Computed values

When the band of the rock of CH3 bonded to C (mixed with the C-C stretch of CH3 bonded to C; the 2nd highest in wavenumber of 3 such; 2 modes per cell) at the reacting site after the step O-HfCl3* + iPrOH → O-HfCl2(OiPr)* + HCl (earlier: HfCl4 binds at O-H and loses Cl as HCl) on hydroxylated α-cristobalite SiO2(101) (single silanols, 4.9 OH/nm²) (supercell cross-section 1.6 nm²) is calculated with PBEsol (remark: not checked against measurements; another conformer than in r2SCAN+rVV10; the product may have lower forms; rough, from few k-points), the in-plane IR intensity per cell (x + y) is 2.5 km/mol.